With optB86b-vdW, we obtain for tetragonal URh₂Si₂ (I4/mmm, no. 139) (biaxially strained by +1.2% in the (110) plane) a net magnetic moment μ of 0.00 μ_B/atom.

Calculations on triclinic C₁₀H₁₄O₄Pt (P-1, no. 2) with HSE06 yield a computed minimum direct band gap of 3.657 eV.